First-principles data

Within PET-OMat-S (machine-learned potential), the (010) surface of Mn₂Rh₃Ge (Cmmm) (19.2 Å thick layer) is found to have a surface formation energy of 1.37 J m-2. Within SevenNet-l3i5 (machine-learned potential), a Sb substitutional on Pd in palladium ditelluride (PdTe₂) (P3̄m1) (substituted fraction x = 1/9) is found to have a substitutional energy of 1.20 eV.